{"formula": "Ga₄AlP₅", "sg": "Imm2, no. 44", "case": "(100) face, film thickness 3.9 Å", "xc": "PET-MAD-S 1.6 (machine-learned potential)", "surface energy γ [J/m2]": 0.73}
{"formula": "Al₂NP", "sg": "P3m1, no. 156", "case": "(112̄0) face, film thickness 6.9 Å", "xc": "r²SCAN", "surface energy γ [J/m2]": 0.46}